Simulation summary

Within r2SCAN+D3(BJ), Sn₂PtS₆ (tin platinum sulfide) [C2/m] is found to have an effective mass of electrons of 0.47 m₀.
CrTe₂I [C2/m] was studied in HISS, where its effective mass of electrons equals 0.38 m₀.